Computed values

Formula	Symmetry	System	Theory	Remark	Result
hydroxylated w-ZnO(0001) with a bridging OH coverage of 5.6 nm⁻²	-	O atom (in C2H5O3Zn; bonded to 2 O) of the adsorbed product of the step O-ZnEt* + O3 → O-Zn(OOOEt)* (earlier: ZnEt2 binds at O-H and loses Et as C2H6), coverage 0.92 per nm²	HSE06 ΔSCF on r²SCAN+rVV10 geometries	its lab check passed, but had no case like this; the slab has an unscreened polarization field; the slab's own field lowers the top's lines by roughly 0.2 eV against the substrate's; the product may have lower forms; less sure, as electrons probably drifted into a level that the hole pulls down	EB(O 1s) (adsorbate-free surface E_vac = 0, calibrated to one experimental line) 537.42 eV; O 1s binding energy shift relative to the substrate peak 4.31 eV
gas-phase dissociation SH(NEt2) → S(NEt2) + H	-	-	B2GP-PLYP-D3(BJ)//ωB97X-D3(BJ)	not checked against measurements	bond dissociation energy at 0 K 2.77 eV
low-density a-InGaZnO4 (ρ = 5.53 g/cm³)	-	Ga atom (with a share of the trapped electrons; neighbours O at 1.86, 1.88 and 2.03 Å; nearest metal Zn at 2.42 Å; 1.43 Å from the defect) at an O vacancy (charge 0; the missing O was bonded to 1 Ga and 2 Zn; nearest metals Ga at 1.4 Å, Zn at 1.8 Å, Ga at 2.9 Å, Zn at 3.1 Å and Ga at 3.8 Å)	HSE06 ΔSCF on r²SCAN geometries	not checked against measurements; a learned potential made the glass	Ga 2p XPS binding energy shift vs. the mean over Ga atoms in the defect-free film -0.87 eV
O–Si bond scission of SiO* to O* + Si* over the Al/Ir termination of IrAl(110)	-	-	harmonic transition-state theory on rev-vdW-DF2	this method missed its lab check on barriers; a pose that displaces a surface atom is lower; only an estimate, as no saddle converged	log10 of the forward rate constant in s⁻¹ at 200 °C 7.9; log10 of the forward rate constant in s⁻¹ at 300 °C 8.7; log10 of the forward rate constant in s⁻¹ at 400 °C 9.2
beta-trisilicon tetranitride	P63/m	silicon vacancy defect, charge -3, spin 1/2, about Cs symmetry, nucleus: N with 2 Si at 1.65 to 1.66 Å, with the most spin	DFT-HSE06	-	isotropic ¹⁴N hfcc 27.1 MHz; ¹⁴N dipolar HFCC A_dip (A∥ = A_iso + 2A_dip) 36.1 MHz; quadrupolar coupling constant CQ for nitrogen-14 4.98 MHz; η_EFG 0.86; Voronoi spin population of the atom 0.738 electrons; local s-channel spin population (PAW-sphere projection) 0.019 electrons
the reaction SiN(CH3)2* → N(CH3)2* + Si* on Si-terminated NbSi2(10-12)	-	-	harmonic transition-state theory on optB88-vdW//rev-vdW-DF2	the same calculation in rev-vdW-DF2 missed its lab check on barriers; a lower path, on which other bonds change too, may exist	log10 of the forward rate constant in s⁻¹ at 200 °C 3.6; log10 of the forward rate constant in s⁻¹ at 300 °C 5.0; log10 of the forward rate constant in s⁻¹ at 400 °C 6.1; log10 of the reverse rate coefficient in s⁻¹ per surface site at 300 °C, for unit coverages of the reacting species 4.9
tetragonal tungsten silicide	I4/mmm	unsupported nanowire of diameter 0.48 nm with its axis along [110], made, 6 atoms per repeat, as W2Si4, 300 K, current along the wire	RPBE on rescaled r²SCAN geometries	not checked against measurements; partly reconstructed from the ideal cut; run without spin, though it may be magnetic	ballistic conductance for a Fermi level shift of -0.2 eV 2.67 G₀; ballistic conductance for a Fermi level shift of -0.1 eV 2.09 G₀; ballistic conductance for a Fermi level shift of +0.1 eV 1.22 G₀; ballistic conductance for a Fermi level shift of +0.2 eV 2.90 G₀
reaction of TiF4 with Si2H6 to form Ti(SiH3)F3 and SiH3F in the gas phase	-	-	transition-state theory with Eckart tunneling on ωB97M-V//ωB97X-D3(BJ)	not checked against measurements	log10 rate constant (cm3 molecule-1 s-1, 100 °C, high-P limit) -35.9; log10 rate constant (cm3 molecule-1 s-1, 200 °C, high-P limit) -31.2; log10 rate constant (cm3 molecule-1 s-1, 300 °C, high-P limit) -28.1; log10 rate constant (cm3 molecule-1 s-1, 400 °C, high-P limit) -25.9
splitting of the Si–O linkage of SiF3-OSi(NH2)3 (a molecular model of silicon oxynitride) by the OH⁻ anion in aqueous media	-	3 further explicit waters, etchant at 1 mol/L, associative path	ωB97M-V/SMD//B3LYP-D4	this method missed its lab check	ΔG‡ at 25 °C (maximum rise in G from the reactants or any prior minimum) 54.2 kJ mol⁻¹; log10 k (Eyring, per bond, k in s⁻¹, 25 °C, 1 M etchant) 3.3
gaseous MgCp	-	name: (cyclopentadienyl)magnesium	PBE0-D3(BJ)//ωB97X-D3(BJ)	not checked against measurements	vertical ionisation energy (VIE) 6.80 eV; adiabatic ionization energy 6.63 eV; EA_vert 0.68 eV; adiabatic EA 0.90 eV; vertical detachment energy of the anion 1.74 eV
wurtzite AlN with Y on 16.7% of the cation sites	-	(0001) film at +3% biaxial strain, one quasi-random Al40Y8N48 cell, single domain	r²SCAN+rVV10	-	frozen-ion piezoelectric constant e33 -0.32 C/m2; ion-relaxation contribution to e33 2.65 C/m2; clamped-ion elastic stiffness C33 369 GPa
M-phase (P21/c) HfO2 (-101) film with 8 layers of metal ions and vacuum on both sides	-	with 3 × (O replaced by NH) on each face per 35 Å² cell	one-shot HSE06 on r²SCAN+rVV10 orbitals and geometries	not checked against measurements; sensitive to the arrangement of H; the k-mesh can miss a band edge	two-surface average ionization energy (IE) 5.36 eV; χ (mean of both faces) 0.73 eV; computed Eg (counting any surface states) 4.63 eV